Relaxed structures from a DFT study of an As dangling bond (backed by one As, one Ga and one In) near the interface of Al2O3 on As-terminated In0.5Ga0.5As(001)

They can include metastable forms and reference structures, such as a clean host or a free molecule. Learned potentials proposed many of the starting structures, and made any amorphous part.

A reaction's end (Al58As56Ga24H4In24O81, charge -1, net moment 1 μB), relaxed in r2SCAN:
247
Lattice="11.849 0 0 0 11.7451 0 -0.5169 -0.4714 31.2563" pbc="T T T"
As 7.941 2.114 0.223
As 4.13 4.698 0.212
As 7.858 7.338 0.201
As 1.076 0.855 0.264
As 9.845 10.09 0.256
As 10.685 4.852 0.41
H 5.267 5.698 0.383
As 0.663 6.574 0.545
As 3.511 9.35 0.637
In 5.855 8.665 1.497
In -0.01 2.808 1.602
Ga 2.683 11.435 1.646
In 5.731 2.881 1.662
Ga 8.766 11.703 1.743
Ga 8.915 5.825 1.827
In 11.485 8.755 1.793
Ga 2.633 5.758 1.896
As 4.116 1.29 3.04
As 7.326 10.172 3.127
As 10.129 1.45 3.164
As 7.362 4.342 3.155
As 4.211 7.213 3.179
As 1.456 4.156 3.322
As 1.361 10.085 3.272
As 10.067 7.277 3.418
Ga 8.698 2.832 4.624
In 5.718 11.626 4.588
Ga 2.864 2.724 4.685
In 5.717 5.719 4.687
In 11.695 5.703 4.717
Ga 2.807 8.646 4.654
Ga 8.644 8.747 4.721
In 11.626 11.62 4.658
As 1.435 1.298 6.139
As 7.335 1.334 6.089
As 4.146 10.159 6.118
As 4.179 4.207 6.176
As 10.04 4.271 6.159
As 1.453 7.19 6.153
As 7.293 7.232 6.158
As 10.046 10.174 6.175
Ga 8.686 -0.106 7.594
In 5.779 2.763 7.639
In 11.678 2.792 7.582
Ga 2.788 5.702 7.591
Ga 8.68 5.768 7.6
In 5.717 8.701 7.629
In 11.67 8.665 7.597
Ga 2.785 11.586 7.612
As 4.154 1.303 9.103
As 10.069 1.334 9.058
As 1.413 4.267 9.071
As 7.338 4.292 9.093
As 4.129 7.177 9.062
As 10.051 7.215 9.087
As 1.419 10.127 9.09
As 7.338 10.174 9.085
In 11.662 -0.132 10.534
Ga 2.783 2.801 10.525
Ga 8.728 2.817 10.51
In 11.626 5.704 10.537
Ga 2.769 8.617 10.533
In 5.763 -0.137 10.6
In 5.702 5.733 10.564
Ga 8.695 8.708 10.553
As 1.388 1.38 11.989
As 7.373 1.406 12.017
As 10.077 4.206 12.045
As 1.365 7.166 12.002
As 7.305 7.222 12.004
As 4.18 10.048 11.988
As 10.082 10.168 12.039
As 4.125 4.24 12.055
Ga 2.793 -0.16 13.298
Ga 8.657 5.707 13.398
Ga 8.764 -0.02 13.475
Ga 2.672 5.668 13.477
In -0.189 8.652 13.5
In -0.167 2.787 13.597
In 5.796 2.839 13.55
In 5.751 8.638 13.589
As 4.139 1.243 14.786
As 1.426 10.247 14.814
As 4.005 7.113 14.93
As 9.968 7.138 14.868
As 7.415 10.271 14.885
As 10.125 1.339 15.145
As 1.387 4.245 15.14
As 7.319 4.417 15.055
Ga 8.782 8.778 16.309
Ga 2.85 8.857 16.268
In 5.627 -0.206 16.366
Ga 2.783 2.519 16.407
Ga 8.694 2.925 16.465
In 11.522 5.781 16.48
In -0.091 -0.237 16.611
In 5.517 5.72 16.571
As 0.753 7.971 17.5
As 6.583 7.971 17.51
H 8.422 0.325 17.742
As 2.115 0.58 17.784
As 7.315 1.363 17.772
As 4.557 3.518 17.753
As 10.639 9.46 17.925
As 4.666 9.599 17.862
As 9.979 4.511 18.245
H 1.076 7.679 18.953
Al 3.001 3.958 19.433
O 9.61 -0.241 19.747
O 1.399 4.673 19.744
O 6.872 5.9 19.821
Al -0.175 3.757 19.861
Al 6.913 7.85 19.905
O -0.009 1.97 19.965
Al 8.626 5.711 19.974
Al 1.567 1.066 20.077
Al 7.463 1.751 20.202
O 6.94 9.623 20.186
O 4.525 0.362 20.316
O 8.769 7.487 20.399
Al 10.402 1.054 20.508
O 9.133 2.338 20.525
Al 8.335 10.672 20.521
O 2.74 2.502 20.625
O 3.813 5.173 20.551
Al 5.631 10.832 20.632
O 6.092 2.8 20.709
Al 4.489 1.975 20.762
Al 5.467 5.754 20.873
O 7.132 0.172 20.959
Al 2.122 5.852 21.032
O 5.447 7.523 21.079
O 1.137 -0.11 21.279
O 2.628 7.531 21.394
O 11.138 3.883 21.585
O 8.731 4.963 21.604
O 0.379 6.402 21.591
Al 9.844 8.243 21.659
O -0.309 8.903 21.836
O 9.125 9.868 21.883
Al 9.334 3.331 22.021
Al 4.136 8.327 22.006
O 4.737 10.042 22.016
O 10.5 0.741 22.284
O 6.23 5.136 22.399
Al 1.079 7.865 22.381
Al 0.647 10.413 22.371
O 4.398 2.672 22.491
Al 6.172 3.335 22.463
O 1.982 4.781 22.495
O 7.792 2.555 22.644
Al 0.179 5.002 22.628
Al 2.708 3.222 22.767
Al 7.916 5.903 22.924
O 9.286 7.164 22.989
O 1.934 9.407 23.026
Al 9.728 10.831 23.237
Al 11.409 1.846 23.342
O 1.231 2.438 23.302
Al 4.79 10.981 23.584
O 5.882 0.756 23.725
O 10.101 3.007 23.675
O 4.096 7.717 23.704
O 11.407 10.719 23.825
O 8.464 0.014 24.014
Al 7.468 1.474 24.01
O 3.529 0.515 24.114
O 1.226 7.307 24.077
O 7.085 7.068 24.216
O 6.106 3.154 24.305
O 11.435 5.179 24.312
Al 4.629 1.942 24.434
O 8.304 4.854 24.384
O 6.134 10.026 24.38
O 9.055 9.435 24.532
O 3.216 3.302 24.615
Al 8.81 7.711 24.631
Al 2.576 8.569 24.566
Al 5.386 7.177 24.772
O 3.762 9.966 24.846
Al 9.953 4.297 24.911
O -0.022 1.383 25.006
Al 7.716 10.443 24.987
Al 6.673 4.618 25.117
Al 1.518 2.384 25.215
O 5.109 5.474 25.258
Al 0.801 6.102 25.317
Al -0.134 -0.299 25.409
Al 3.019 -0.301 25.676
O 7.886 1.65 25.802
Al 3.592 4.617 25.813
O 2.459 5.894 25.929
O 1.355 10.733 25.948
O 9.575 6.95 25.957
Al 5.318 9.839 25.999
O 0.962 3.676 26.236
O 2.458 1.298 26.279
O 4.931 1.969 26.252
O 5.303 8.08 26.294
O 2.229 8.426 26.322
O 9.851 3.437 26.446
O 10.316 0.027 26.481
Al 9.509 1.648 26.616
O 7.107 10.21 26.615
Al 6.546 2.314 26.764
O 6.814 4.073 26.754
O 0.283 6.716 26.893
O 4.42 11.113 26.871
Al 10.564 7.533 27.274
O 11.139 9.236 27.271
O 3.496 3.851 27.446
Al 1.131 9.539 27.352
Al 3.495 2.032 27.542
Al 2.119 6.961 27.489
Al 1.095 3.655 27.975
Al 5.189 7.595 28.026
Al 10.612 10.804 28.003
O 3.818 6.507 28.24
Al 9.687 3.687 28.31
Al 7.691 9.969 28.294
O 9.369 1.917 28.378
O 6.884 1.981 28.414
Al 6.751 4.84 28.351
O 6.584 6.571 28.35
O 8.435 8.418 28.358
O 0.45 11.123 28.394
O 1.849 2.125 28.601
Al 4.748 11.209 28.644
O 11.348 4.075 28.692
O 8.461 4.89 28.748
O 1.664 5.287 28.703
O 1.766 8.432 28.666
O 9.022 11.112 28.679
O 4.694 9.136 28.756
O 4.45 1.329 28.901
O 10.344 6.718 28.858
Al 3.615 4.876 28.988
O 6.532 11.134 29.022
Al 8.44 6.83 29.131
Al 7.969 0.774 29.22
O 5.412 4.08 29.196
O 2.969 11.019 29.158
Al 1.564 0.456 29.338
Al -0.107 5.686 29.423
Al 3.061 9.259 29.582
Al 5.679 2.348 29.709
H 10.461 10.569 31.037

A reaction's end (Al58As56Ga24H4In24O81, charge -1, net moment 1 μB), relaxed in r2SCAN:
247
Lattice="11.849 0 0 0 11.7451 0 -0.5169 -0.4714 31.2563" pbc="T T T"
As 4.041 4.749 0.139
As 11.056 10.83 0.101
As 7.97 7.39 0.247
H 5.274 5.61 0.34
As 1.046 0.759 0.398
As 8.476 1.937 0.355
As 10.692 4.791 0.416
As 0.661 6.524 0.5
As 3.551 9.326 0.635
H 8.889 8.514 0.678
In 6.021 2.704 1.297
In 5.905 8.687 1.535
Ga 9.223 -0.009 1.642
In 11.773 2.812 1.749
In 11.774 8.81 1.674
Ga 2.817 11.368 1.782
Ga 2.676 5.809 1.851
Ga 9.005 5.795 1.889
As 4.305 1.333 2.918
As 7.594 10.199 2.974
As 7.417 4.248 3.054
As 4.302 7.195 3.183
As 1.569 4.169 3.291
As 10.235 7.361 3.316
As 10.288 1.385 3.368
As 1.506 10.043 3.387
In 5.919 11.632 4.45
Ga 3.018 2.727 4.616
Ga 8.772 2.845 4.629
In 5.847 5.668 4.624
In -0.044 5.747 4.668
Ga 2.983 8.626 4.718
Ga 8.774 8.751 4.659
In -0.034 11.584 4.802
As 7.423 1.33 6.079
As 4.291 4.207 6.146
As 10.146 4.306 6.116
As 7.412 7.222 6.087
As 4.344 10.196 6.074
As 1.624 1.334 6.152
As 1.562 7.184 6.16
As 10.138 10.141 6.194
In -0.066 2.81 7.539
Ga 8.78 -0.112 7.584
In 5.865 2.755 7.626
Ga 2.889 5.686 7.58
Ga 8.783 5.782 7.571
In -0.078 8.645 7.612
In 5.852 8.687 7.589
Ga 2.956 11.596 7.597
As 10.167 1.347 9.024
As 4.234 7.183 9.03
As 4.265 1.309 9.124
As 1.502 4.265 9.063
As 7.431 4.298 9.062
As 10.137 7.208 9.093
As 1.538 10.139 9.055
As 7.434 10.167 9.078
In -0.094 -0.132 10.5
Ga 2.86 2.799 10.524
Ga 8.812 2.82 10.487
In -0.142 5.692 10.535
In 5.788 5.73 10.542
Ga 2.862 8.617 10.507
In 5.859 -0.151 10.604
Ga 8.783 8.709 10.552
As 1.453 1.382 11.982
As 7.454 1.412 12.008
As 4.197 4.249 12.043
As 10.142 4.206 12.041
As 1.443 7.174 11.982
As 7.376 7.224 11.993
As 4.252 10.048 11.983
As 10.166 10.18 12.024
Ga 2.851 -0.163 13.289
Ga 8.713 5.707 13.394
Ga 8.834 -0.017 13.469
In 5.852 2.834 13.538
Ga 2.731 5.671 13.467
In -0.122 8.649 13.485
In -0.115 2.779 13.593
In 5.813 8.629 13.582
As 4.182 1.249 14.782
As 1.477 10.252 14.807
As 4.056 7.116 14.924
As 10.022 7.144 14.86
As 7.473 10.27 14.874
As 7.356 4.422 15.047
As 1.429 4.249 15.132
As 10.167 1.347 15.152
In 5.671 -0.21 16.344
Ga 8.832 8.781 16.31
Ga 2.889 8.855 16.259
Ga 2.812 2.519 16.404
Ga 8.721 2.937 16.468
In 11.553 5.777 16.485
In -0.055 -0.24 16.602
In 5.549 5.718 16.576
As 0.793 7.969 17.495
As 6.618 7.975 17.51
H 8.432 0.344 17.757
As 2.13 0.59 17.797
As 7.321 1.377 17.76
As 4.552 3.532 17.774
As 10.683 9.461 17.93
As 4.699 9.607 17.85
As 9.96 4.531 18.244
H 1.127 7.689 18.947
Al 2.961 3.952 19.435
O 1.356 4.661 19.744
O 9.562 -0.269 19.755
O 6.832 5.895 19.833
Al -0.218 3.742 19.859
Al 6.873 7.842 19.915
O -0.062 1.952 19.959
Al 8.589 5.712 19.988
Al 1.519 1.055 20.084
Al 7.407 1.744 20.192
O 6.89 9.61 20.212
O 4.463 0.353 20.335
O 8.726 7.486 20.416
Al 10.349 1.035 20.509
O 9.077 2.323 20.529
Al 8.279 10.666 20.538
O 2.688 2.498 20.637
O 3.764 5.168 20.56
Al 5.573 10.82 20.633
O 6.042 2.789 20.716
Al 4.437 1.967 20.776
O 7.072 0.168 20.948
Al 5.421 5.745 20.877
Al 2.07 5.846 21.033
O 5.395 7.514 21.08
O 1.073 -0.114 21.292
O 2.574 7.529 21.396
O 11.083 3.87 21.577
O 8.684 4.96 21.62
O 0.323 6.399 21.576
Al 9.78 8.248 21.685
O 11.473 8.902 21.846
O 9.057 9.871 21.913
Al 9.273 3.316 22.02
Al 4.086 8.316 22.009
O 4.678 10.034 22.025
O 10.439 0.723 22.286
O 6.177 5.126 22.405
Al 1.018 7.864 22.372
Al 0.567 10.415 22.39
O 4.344 2.672 22.499
Al 6.118 3.325 22.469
O 1.918 4.774 22.496
Al 0.112 5.002 22.614
O 7.736 2.548 22.665
Al 2.649 3.215 22.763
Al 7.858 5.897 22.941
O 9.221 7.171 23.015
O 1.858 9.406 23.034
Al 11.35 1.827 23.34
O 1.171 2.43 23.302
Al 9.644 10.84 23.27
Al 4.722 10.982 23.591
O 5.813 0.755 23.747
O 10.044 2.99 23.666
O 4.033 7.709 23.709
O 11.327 10.715 23.852
O 8.401 0.048 24.062
O 3.461 0.521 24.129
Al 7.382 1.5 24.062
O 1.167 7.289 24.061
O 7.013 7.07 24.21
O 6.054 3.137 24.314
O 11.355 5.179 24.296
O 8.243 4.849 24.404
O 6.061 10.039 24.4
Al 4.568 1.943 24.46
O 3.157 3.301 24.619
Al 8.712 7.736 24.641
Al 2.506 8.561 24.56
O 8.959 9.459 24.555
Al 5.32 7.162 24.778
O 3.682 9.967 24.849
Al 9.895 4.267 24.898
O -0.094 1.377 25.007
Al 7.63 10.476 25.027
Al 6.62 4.584 25.144
Al 1.438 2.388 25.204
O 5.062 5.456 25.283
Al 0.75 6.07 25.292
Al -0.222 -0.297 25.443
Al 2.933 -0.298 25.677
Al 3.528 4.615 25.818
O 7.769 1.614 25.89
O 2.409 5.905 25.907
O 9.437 7.005 26.005
Al 5.225 9.843 26.01
O 1.276 10.746 25.97
O 0.881 3.699 26.206
O 2.37 1.31 26.279
O 4.861 1.998 26.291
O 5.236 8.081 26.287
O 2.14 8.436 26.313
O 9.777 3.418 26.434
O 10.256 0.026 26.536
Al 9.423 1.625 26.647
O 6.992 10.224 26.647
O 6.77 4.043 26.78
O 0.215 6.711 26.85
Al 6.462 2.292 26.899
O 4.32 11.125 26.88
Al 10.53 7.53 27.244
O 11.061 9.236 27.291
Al 1.049 9.547 27.358
Al 3.385 2.049 27.535
O 3.346 3.86 27.458
Al 2.054 6.976 27.464
Al 1.03 3.68 27.951
Al 5.138 7.612 28.019
Al 10.509 10.771 28.096
O 3.749 6.544 28.201
Al 9.614 3.709 28.292
Al 6.684 4.846 28.348
O 6.529 6.579 28.348
Al 7.543 10.041 28.338
O 9.268 1.958 28.385
O 0.368 11.118 28.411
O 1.714 2.116 28.623
O 6.764 2.068 28.603
O 8.266 8.507 28.553
O 8.887 11.165 28.648
O 11.276 4.108 28.658
O 1.577 5.339 28.657
O 1.701 8.443 28.664
O 4.629 9.154 28.739
Al 4.648 11.25 28.653
O 8.392 4.905 28.763
O 10.266 6.748 28.83
O 4.316 1.357 28.885
Al 3.515 4.945 28.984
O 5.286 4.163 29.145
Al 8.356 6.848 29.111
O 6.404 11.21 29.074
O 2.886 11.028 29.198
Al 1.461 0.433 29.332
Al 7.932 0.841 29.295
Al -0.171 5.717 29.385
Al 3.006 9.255 29.579
Al 5.417 2.453 29.775

A reaction's end (Al58As56Ga24H4In24O81, charge -1, net moment 1 μB), relaxed in r2SCAN:
247
Lattice="11.849 0 0 0 11.7451 0 -0.5169 -0.4714 31.2563" pbc="T T T"
As 4.04 4.752 0.139
As 0.969 0.682 0.25
As 8.164 7.669 0.278
As 8.408 1.83 0.385
As 10.644 4.739 0.411
H 5.246 5.643 0.381
As 0.643 6.434 0.5
As 3.535 9.348 0.62
As 9.692 9.59 0.655
In 5.942 2.739 1.315
In 5.855 8.687 1.549
In 11.799 2.674 1.597
Ga 2.737 11.463 1.619
Ga 8.73 11.619 1.812
Ga 2.634 5.713 1.881
Ga 9.026 5.839 1.886
In 11.761 8.54 1.905
As 4.248 1.316 2.924
As 7.39 4.268 3.02
As 10.208 1.29 3.247
As 4.235 7.156 3.172
As 7.335 10.112 3.228
As 1.465 4.076 3.278
As 1.47 10.085 3.304
As 10.178 7.215 3.516
Ga 2.95 2.692 4.609
Ga 8.734 2.776 4.566
In 5.782 5.626 4.615
In 5.713 11.639 4.594
Ga 2.878 8.601 4.676
In -0.076 5.585 4.776
Ga 8.702 8.681 4.777
In 11.716 11.543 4.759
As 1.544 1.273 6.135
As 7.368 1.312 6.082
As 4.228 4.168 6.147
As 7.323 7.146 6.142
As 4.197 10.128 6.134
As 10.061 4.184 6.16
As 1.506 7.143 6.163
As 10.091 10.112 6.225
In -0.116 2.729 7.571
In 5.811 2.731 7.634
Ga 2.846 5.658 7.587
Ga 8.719 5.707 7.598
In 5.771 8.647 7.617
In 11.719 8.598 7.628
Ga 2.844 11.555 7.632
Ga 8.718 11.611 7.596
As 4.201 1.275 9.12
As 10.109 1.296 9.06
As 1.452 4.228 9.061
As 7.368 4.253 9.099
As 4.173 7.143 9.063
As 10.08 7.159 9.097
As 1.46 10.094 9.096
As 7.372 10.135 9.081
Ga 2.815 2.771 10.528
Ga 8.764 2.783 10.51
In 11.665 5.657 10.54
Ga 2.808 8.584 10.535
In -0.155 11.573 10.539
In 5.738 5.701 10.57
Ga 8.729 8.674 10.552
In 5.803 11.569 10.605
As 1.412 1.354 11.99
As 7.405 1.377 12.02
As 1.394 7.137 12.001
As 7.333 7.199 12.007
As 4.208 10.022 11.994
As 10.107 10.138 12.043
As 4.15 4.216 12.059
As 10.104 4.176 12.051
Ga 2.815 -0.183 13.3
Ga 8.683 5.685 13.399
Ga 8.792 -0.043 13.48
In 5.82 2.813 13.548
Ga 2.696 5.644 13.482
In -0.161 8.625 13.499
In -0.144 2.759 13.603
In 5.776 8.613 13.595
As 4.153 1.229 14.788
As 1.441 10.23 14.815
As 4.023 7.094 14.934
As 9.987 7.122 14.869
As 7.436 10.253 14.888
As 1.402 4.227 15.145
As 7.332 4.403 15.052
As 10.141 1.323 15.156
Ga 2.864 8.842 16.266
Ga 8.801 8.763 16.314
In 5.642 -0.221 16.359
Ga 2.793 2.501 16.412
Ga 8.705 2.919 16.467
In 11.535 5.769 16.485
In 5.533 5.705 16.579
In -0.077 11.491 16.616
As 0.766 7.96 17.504
As 6.593 7.967 17.51
H 8.42 0.326 17.751
As 2.121 0.57 17.796
As 7.313 1.364 17.766
As 4.553 3.513 17.768
As 10.652 9.447 17.932
As 4.672 9.593 17.858
As 9.966 4.529 18.25
H 1.091 7.668 18.956
Al 2.987 3.979 19.432
O 9.601 -0.221 19.742
O 1.385 4.693 19.741
O 6.863 5.919 19.83
Al -0.189 3.777 19.86
Al 6.904 7.87 19.907
O -0.025 1.991 19.954
Al 8.618 5.736 19.986
Al 1.551 1.086 20.077
Al 7.444 1.77 20.191
O 6.928 9.645 20.182
O 4.516 0.388 20.314
O 8.755 7.514 20.406
Al 10.384 1.081 20.5
O 9.109 2.362 20.525
O 3.799 5.198 20.546
Al 8.322 10.698 20.515
O 2.722 2.524 20.626
Al 5.618 10.855 20.629
O 6.086 2.825 20.707
Al 4.478 2.004 20.752
Al 5.454 5.777 20.874
O 7.118 0.195 20.956
Al 2.109 5.878 21.026
O 5.434 7.547 21.077
O 1.111 -0.08 21.286
O 2.615 7.556 21.392
O 11.124 3.893 21.586
O 8.72 4.99 21.62
O 0.364 6.426 21.576
Al 9.824 8.28 21.666
O -0.329 8.929 21.835
O 9.107 9.908 21.888
Al 9.307 3.349 22.024
Al 4.125 8.35 22.004
O 4.719 10.068 22.012
O 10.475 0.781 22.28
O 6.211 5.161 22.402
Al 1.061 7.891 22.369
Al 0.62 10.439 22.374
O 4.388 2.703 22.483
Al 6.156 3.361 22.462
O 1.965 4.807 22.491
Al 0.159 5.03 22.615
O 7.772 2.583 22.662
Al 2.699 3.249 22.758
Al 7.892 5.933 22.937
O 9.27 7.198 22.993
O 1.91 9.434 23.022
Al 9.696 10.895 23.235
Al 11.391 1.886 23.332
O 1.218 2.472 23.297
Al 4.769 11.014 23.578
O 10.077 3.037 23.679
O 4.082 7.741 23.706
O 5.86 0.782 23.753
O 11.377 10.759 23.821
O 8.449 0.088 24.039
O 3.508 0.554 24.113
Al 7.424 1.538 24.059
O 1.214 7.325 24.061
O 7.065 7.121 24.193
O 6.092 3.17 24.309
O 11.405 5.213 24.296
O 8.274 4.887 24.406
O 6.113 10.055 24.369
Al 4.614 1.973 24.462
O 9.022 9.493 24.525
O 3.209 3.338 24.613
Al 8.773 7.77 24.617
Al 2.558 8.595 24.552
Al 5.377 7.202 24.771
O 3.739 9.999 24.834
Al 9.932 4.327 24.907
O -0.046 1.426 24.998
Al 7.685 10.503 24.979
Al 1.493 2.427 25.199
Al 6.661 4.606 25.153
O 5.116 5.497 25.281
Al 0.797 6.106 25.293
Al -0.162 -0.254 25.401
Al 2.991 -0.265 25.663
Al 3.58 4.653 25.813
O 7.814 1.664 25.882
O 2.459 5.942 25.904
O 1.329 10.777 25.93
O 9.517 7.013 25.959
Al 5.292 9.875 25.986
O 0.935 3.738 26.202
O 2.428 1.343 26.263
O 4.914 2.026 26.29
O 5.306 8.116 26.291
O 2.204 8.476 26.307
O 9.818 3.473 26.445
O 10.285 0.075 26.476
Al 9.469 1.687 26.621
O 7.073 10.277 26.605
O 6.802 4.079 26.797
O 0.264 6.752 26.85
Al 6.508 2.321 26.912
O 4.39 11.152 26.857
Al 10.566 7.575 27.225
O 11.115 9.279 27.246
Al 1.11 9.592 27.339
Al 3.434 2.08 27.537
O 3.419 3.898 27.451
Al 2.103 7.015 27.458
Al 1.077 3.71 27.948
Al 5.184 7.648 28.027
Al 10.586 10.844 27.985
O 3.797 6.577 28.203
Al 9.658 3.732 28.32
Al 7.647 10.053 28.277
O 9.319 1.965 28.375
Al 6.723 4.88 28.371
O 6.565 6.615 28.41
O 8.361 8.5 28.399
O 0.426 11.16 28.362
O 6.833 2.092 28.616
O 1.785 2.161 28.594
Al 4.711 11.26 28.63
O 11.324 4.137 28.661
O 1.624 5.373 28.651
O 1.739 8.477 28.65
O 4.681 9.193 28.743
O 9.014 11.138 28.703
O 8.437 4.947 28.769
O 10.326 6.788 28.819
O 4.387 1.371 28.872
Al 3.563 4.97 28.981
O 6.501 11.219 29.015
Al 8.419 6.888 29.103
O 5.336 4.181 29.175
O 2.937 11.054 29.154
Al 1.516 0.481 29.349
Al 7.983 0.825 29.289
Al -0.118 5.756 29.358
Al 3.043 9.293 29.569
Al 5.476 2.459 29.787
H 9.56 9.387 30.481

A reaction's end (Al58As56Ga24H4In24O81, charge -1, net moment 1 μB), relaxed in r2SCAN:
247
Lattice="11.849 0 0 0 11.7451 0 -0.5169 -0.4714 31.2563" pbc="T T T"
As 9.922 9.4 0.009
As 0.943 0.743 0.241
As 7.913 2.196 0.191
As 4.14 4.715 0.203
As 8.173 7.67 0.204
As 10.697 4.849 0.407
H 5.267 5.724 0.364
As 0.707 6.546 0.536
As 3.529 9.37 0.643
H 9.235 10.735 0.687
In 5.888 8.759 1.521
In 0.013 2.79 1.575
Ga 2.669 11.472 1.614
In 5.739 2.946 1.673
Ga 8.577 0.223 1.808
Ga 9.012 5.917 1.845
Ga 2.661 5.763 1.899
In 11.589 8.677 1.875
As 4.132 1.309 3.027
As 7.395 4.425 3.131
As 10.154 1.511 3.207
As 4.231 7.244 3.173
As 7.366 10.202 3.171
As 1.473 4.151 3.308
As 1.388 10.129 3.289
As 10.123 7.279 3.514
Ga 8.718 2.905 4.641
In 5.72 11.647 4.607
Ga 2.881 2.738 4.686
In 5.733 5.756 4.693
Ga 2.827 8.665 4.666
In 11.625 11.645 4.68
In 11.742 5.67 4.764
Ga 8.667 8.766 4.775
As 1.454 1.313 6.148
As 7.345 1.376 6.086
As 4.154 10.18 6.137
As 4.198 4.227 6.175
As 10.055 4.292 6.21
As 1.478 7.205 6.169
As 7.307 7.246 6.187
As 10.065 10.2 6.209
Ga 8.691 -0.069 7.605
In 11.698 2.795 7.604
Ga 2.813 5.718 7.604
Ga 8.693 5.793 7.637
In 5.729 8.723 7.645
In 11.69 8.677 7.617
Ga 2.796 11.607 7.631
In 5.788 2.786 7.651
As 4.166 1.326 9.118
As 10.079 1.35 9.079
As 1.429 4.285 9.081
As 7.347 4.307 9.114
As 4.145 7.195 9.079
As 10.064 7.241 9.113
As 1.434 10.143 9.108
As 7.348 10.202 9.095
In 11.669 -0.122 10.55
Ga 2.794 2.821 10.539
Ga 8.736 2.834 10.528
In 11.638 5.718 10.55
Ga 2.78 8.631 10.548
In 5.771 -0.117 10.613
In 5.712 5.749 10.582
Ga 8.705 8.737 10.569
As 1.395 1.396 11.998
As 7.381 1.421 12.033
As 1.375 7.181 12.015
As 7.315 7.244 12.014
As 4.19 10.064 12
As 10.086 4.224 12.058
As 4.133 4.258 12.071
As 10.089 10.187 12.06
Ga 2.798 -0.146 13.306
Ga 8.663 5.726 13.408
Ga 8.771 -0.002 13.491
Ga 2.677 5.684 13.491
In -0.182 8.664 13.512
In -0.16 2.801 13.607
In 5.801 2.854 13.562
In 5.758 8.652 13.601
As 4.143 1.257 14.793
As 1.431 10.261 14.823
As 4.009 7.129 14.941
As 9.974 7.153 14.881
As 7.422 10.285 14.896
As 1.392 4.258 15.15
As 7.323 4.434 15.062
As 10.13 1.356 15.156
Ga 8.787 8.793 16.321
Ga 2.852 8.871 16.279
In 5.631 -0.192 16.37
Ga 2.785 2.53 16.412
Ga 8.699 2.943 16.471
In 11.526 5.793 16.489
In -0.09 -0.225 16.618
In 5.516 5.729 16.579
As 0.756 7.984 17.509
As 6.583 7.982 17.511
H 8.423 0.34 17.74
As 2.117 0.591 17.787
As 7.316 1.378 17.769
As 4.557 3.525 17.759
As 10.643 9.473 17.936
As 4.672 9.614 17.87
As 9.975 4.52 18.243
H 1.082 7.694 18.96
Al 2.99 3.96 19.43
O 9.596 -0.238 19.745
O 1.388 4.673 19.74
O 6.862 5.901 19.817
Al -0.185 3.758 19.857
Al 6.905 7.851 19.903
O -0.02 1.971 19.959
Al 8.617 5.713 19.967
Al 1.556 1.069 20.076
Al 7.452 1.756 20.198
O 6.93 9.622 20.188
O 4.507 0.366 20.31
O 8.76 7.489 20.389
Al 10.391 1.056 20.503
O 9.123 2.341 20.522
O 3.802 5.174 20.549
Al 8.32 10.676 20.518
O 2.725 2.506 20.632
Al 5.612 10.831 20.613
O 6.08 2.804 20.704
Al 4.478 1.978 20.756
O 7.113 0.174 20.946
Al 5.457 5.754 20.867
Al 2.112 5.851 21.029
O 5.438 7.522 21.076
O 1.122 -0.109 21.275
O 2.618 7.53 21.389
O 11.126 3.883 21.58
O 8.719 4.963 21.596
O 0.37 6.402 21.586
Al 9.834 8.247 21.65
O -0.319 8.905 21.83
O 9.115 9.87 21.877
Al 9.322 3.333 22.017
Al 4.126 8.327 22
O 4.719 10.043 22.003
O 10.487 0.742 22.281
O 6.218 5.136 22.395
Al 1.069 7.867 22.372
Al 0.637 10.415 22.368
O 4.388 2.668 22.487
Al 6.159 3.335 22.457
O 1.97 4.775 22.488
O 7.778 2.553 22.636
Al 0.168 5.001 22.621
Al 2.691 3.212 22.754
Al 7.904 5.903 22.915
O 9.271 7.165 22.975
O 1.925 9.409 23.017
Al 9.72 10.839 23.225
Al 11.39 1.847 23.344
O 1.215 2.43 23.301
Al 4.777 10.98 23.571
O 5.87 0.751 23.725
O 10.087 3.013 23.673
O 4.086 7.719 23.7
O 11.395 10.72 23.821
O 8.452 0.015 23.999
Al 7.456 1.476 24.004
O 3.514 0.515 24.105
O 1.217 7.313 24.068
O 7.075 7.066 24.214
O 6.092 3.152 24.298
O 11.43 5.177 24.304
Al 4.614 1.941 24.427
O 8.289 4.852 24.372
O 6.119 10.013 24.36
O 9.042 9.432 24.528
O 3.201 3.297 24.606
Al 8.802 7.708 24.618
Al 2.567 8.572 24.557
Al 5.376 7.181 24.769
O 3.753 9.969 24.837
Al 9.941 4.31 24.909
O -0.048 1.381 25.009
Al 7.699 10.443 24.961
Al 6.658 4.619 25.103
Al 1.5 2.38 25.212
O 5.096 5.476 25.253
Al 0.792 6.105 25.303
Al -0.153 -0.304 25.41
Al 3.004 -0.302 25.667
O 7.876 1.653 25.792
Al 3.578 4.613 25.802
O 2.448 5.892 25.916
O 9.59 6.919 25.916
O 1.343 10.729 25.931
Al 5.306 9.847 25.986
O 4.917 1.966 26.245
O 0.944 3.667 26.235
O 2.441 1.294 26.275
O 5.305 8.087 26.293
O 2.228 8.429 26.314
O 9.838 3.44 26.442
O 10.296 0.019 26.487
Al 9.5 1.647 26.606
O 7.088 10.254 26.592
O 6.801 4.072 26.74
Al 6.533 2.31 26.754
O 0.282 6.723 26.877
O 4.401 11.109 26.869
Al 10.554 7.533 27.243
O 11.132 9.234 27.252
Al 1.123 9.54 27.341
O 3.472 3.843 27.435
Al 3.478 2.025 27.537
Al 2.109 6.965 27.473
Al 1.08 3.645 27.973
Al 5.176 7.6 28.023
Al 10.604 10.792 28.009
O 3.803 6.511 28.223
O 8.419 8.399 28.221
Al 9.672 3.683 28.302
Al 6.733 4.84 28.331
Al 7.692 9.968 28.251
O 9.349 1.911 28.368
O 6.863 1.978 28.408
O 6.563 6.57 28.375
O 0.448 11.114 28.374
O 1.834 2.115 28.609
Al 4.737 11.206 28.642
O 11.334 4.064 28.691
O 8.442 4.889 28.733
O 1.651 5.28 28.694
O 1.757 8.434 28.659
O 9.02 11.091 28.713
O 10.336 6.701 28.815
O 4.68 9.138 28.758
O 4.438 1.328 28.897
Al 3.593 4.88 28.966
O 6.531 11.121 29.016
Al 8.433 6.832 29.064
Al 7.951 0.768 29.214
O 5.384 4.096 29.168
O 2.958 11.023 29.17
Al 1.537 0.445 29.351
Al -0.121 5.682 29.411
Al 3.046 9.261 29.581
Al 5.651 2.37 29.697
